DFT-r2SCAN predicts that the manganese nickel germanide Mn2Ni5Ge in Pbam has an average QTAIM atomic volume of Mn of 10.2 Å3, an average QTAIM atomic volume of Ni of 11.8 Å3 and an average QTAIM atomic volume of Ge of 13.7 Å3. r²SCAN+rVV10 predicts that the zirconium tin selenide ZrSnSe4 in Imm2 has a shear modulus of 14.8 GPa, an E-modulus of 38.1 GPa, a ν of 0.28, a density of 5.49 g/cm3, a bulk modulus B of 25.3 GPa and an elastic anisotropy (universal index) of 6.3.